Simulation summary

ScAuP₂ (P4/nmm) was studied in DFT-r2SCAN, where its cell volume per atom equals 17.1 Å³/atom.
Within DFT-r2SCAN, Cu₂PdTe₄ (Imma) is found to have a DOS at the Fermi level of 0.58 per eV per atom.
monoclinic LuAM was studied in DFT-r2SCAN, where its effective mass of holes at 2° to the bc-plane normal equals 8.3 m_e, its valence-band hole effective mass at an angle of 2° to c equals 17 m_e and its mh* along b equals 26 m_e.
MnRh5S8 (F-43m) was studied in DFT-r2SCAN, where its μ0M equals 0.095 T.
Sc₂Pt₉Ge (P4/mmm) was studied in DFT-r2SCAN, where its cell volume per atom equals 15.6 Å³/atom.
Within DFT-r2SCAN, Mg₈NiGa₂ (C2/m) is found to have an elastic stiffness constant C11 of 90.2 GPa, an elastic stiffness constant C12 of 23.8 GPa, an elastic stiffness constant C13 of 28.1 GPa, an elastic stiffness constant C22 of 102 GPa, an elastic stiffness constant C23 of 39.0 GPa and an elastic stiffness constant C33 of 87.0 GPa.
Within r2SCAN+rVV10, C₁₀H₈N₄S (P3₂21) is found to have a mh* (ab plane) of 22 m_e and an effective hole mass along the crystallographic c axis of 27 m_e.
TiNb₂In (P4/mmm) was studied in DFT-r2SCAN, where its spectral width of the hyperbolic regime equals 0.00 eV and its mean ε2 over 800–2500 nm (interband only, no Drude term) equals 44.
Y(CO₃)₂ (I4̄2d) was studied in DFT-r2SCAN, where its Y 4d orbital occupancy per atom equals 1.1, its occupied Y 4d band center relative to the Fermi level equals -4.69 eV, its C 2p orbital occupancy per atom equals 1.3, its occupied C 2p band center relative to the Fermi level equals -6.01 eV, its O 2p orbital occupancy per atom equals 4.7 and its occupied O 2p band center relative to the Fermi level equals -3.30 eV.
Zr5Si3Sb (P63/mcm) was studied in DFT-r2SCAN, where its E_form equals -0.72 eV per atom.
Y₂Ir₂In (Immm) was studied in DFT-r2SCAN, where its volume-normalized absorption cross section of a small nanosphere in water (400–700 nm) equals 14 μm²/μm³ and its volume-normalized absorption cross section of a small nanosphere in water (700–1350 nm) equals 6.9 μm²/μm³.
Ta₃B₄ (Immm) was studied in DFT-r2SCAN, where its density of states at the Fermi level with spin-orbit coupling equals 0.24 per eV per atom and its cohesion energy calculated with SO coupling equals 7.58 eV per atom.
Within DFT-r2SCAN, BaRu2Ga2C (P4/mmm) is found to have an E_form of -0.30 eV per atom.
Within DFT-r2SCAN, Mg₂Pt₃Zn₄ (C2/m) is found to have a Pt 5d orbital occupancy per atom of 9.4, an occupied Pt 5d band center relative to the Fermi level of -3.42 eV, a Zn 3d orbital occupancy per atom of 10 and an occupied Zn 3d band center relative to the Fermi level of -7.58 eV.
Zn2(TeO3)F2 (Pnma) was studied in DFT-r2SCAN, where its elastic stiffness constant C11 equals 123 GPa, its elastic stiffness constant C12 equals 59.0 GPa, its elastic stiffness constant C13 equals 51.3 GPa, its elastic stiffness constant C22 equals 167 GPa, its elastic stiffness constant C23 equals 62.5 GPa and its elastic stiffness constant C33 equals 118 GPa.
YPd₈Ag₂ (C2/m) was studied in DFT-r2SCAN, where its shortest Pd–Pd bond length equals 2.78 angstrom, its first-neighbor distance r(Pd–Ag) equals 2.80 angstrom and its first-neighbor distance r(Y–Pd) equals 2.85 angstrom.
ScHfZr₄Si₄ (P4/m) was studied in DFT-r2SCAN, where its mean Sc Bader volume equals 12.4 Å^3, its mean Hf Bader volume equals 17.9 Å^3, its mean Zr Bader volume equals 16.4 Å^3 and its mean Si Bader volume equals 22.6 Å^3.
Ta₄Fe₃ (P6/mmm) was studied in DFT-r2SCAN, where its color coordinate L* equals 81, its a* value equals 1, its CIELAB yellow-blue coordinate b* equals -2 and its C* value in CIELAB color space equals 2.
Y₂CoGe₄ (Amm2) was studied in DFT-r2SCAN, where its worst-axis ρ0λ equals 43.6 ×10⁻¹⁶ Ω m².
C₁₃H₁₁ClF₂N₂O₃ (P1̄) was studied in r2SCAN+rVV10, where its mean Bader charge on carbon atoms equals 0.51 e, its mean Bader charge on hydrogen atoms equals 0.08 e, its mean Bader charge on oxygen atoms equals -1.16 e, its mean Bader charge on nitrogen atoms equals -1.27 e, its mean Bader charge on chlorine atoms equals -0.21 e and its mean Bader charge on fluorine atoms equals -0.68 e.
LiClO4·3H2O (P63mc) was studied in r2SCAN+rVV10, where its bulk modulus B equals 27 GPa.
Mg₂RuZn (Imm2) was studied in DFT-r2SCAN, where its cell volume per atom equals 15.7 Å³/atom.
Rb3Mn2PaO8 (C2) was studied in r2SCAN+U, where its mean Bader charge on rubidium atoms equals 0.87 e, its mean Bader charge on manganese atoms equals 1.86 e, its mean Bader charge on protactinium atoms equals 2.96 e and its mean Bader charge on oxygen atoms equals -1.16 e.
Zr2Ni2P3 (C2/m) was studied in DFT-r2SCAN (remark: metallic, and in good metals electrons carry most of the heat), where its ratio of bulk to shear moduli (K/G) equals 1.99, its speed of sound (longitudinal) equals 6.60 km/s, its vt equals 3.62 km/s, its mean sound velocity vm equals 4.03 km/s, its TD equals 486 K and its amorphous limit of the lattice thermal conductivity equals 1.3 W/m·K.